With r2SCAN, we obtain for cubic AgZnCr4Se8 (F-43m, no. 216) a closest Zn–Se contact distance of 2.47 angstrom, a closest Cr–Se contact distance of 2.51 angstrom and a closest Ag–Se contact distance of 2.54 angstrom.
With r2SCAN, we obtain for α-IrSn4 (calculated at 600 K) a phonon frequency at which cumulative κ_lat reaches 50% of the total of 32 cm-1 and a phonon frequency at which cumulative κ_lat reaches 90% of the total of 71 cm-1.
With r2SCAN, we obtain for YBiO3 (R3c) (remark: signs depend on the cell's orientation) an electrooptic constant r33 of -12.7 pm/V, an electrooptic constant r13 of -11.7 pm/V, an electrooptic constant r51 of -10.8 pm/V and an electrooptic constant r22 of -6.20 pm/V.
With r2SCAN+U, we obtain for CsTiF4 (P4/nmm) (at 300 K) a median vg (heat carriers, lowest-κ direction) of 1.7 km/s and a κ-weighted median phonon lifetime for transport along the least conductive direction of 2.0 ps.